When Ge2N2O (I4/mmm) is calculated with PBEsol (remark: without LO-TO splitting), the top zone-centre optical mode is 931 1/cm.